Simulation summary

Calculations on a (11-20)-oriented surface of β-SnTe (t_film = 8.9 Å) with r2SCAN yield a VBM depth below vacuum of 4.48 eV.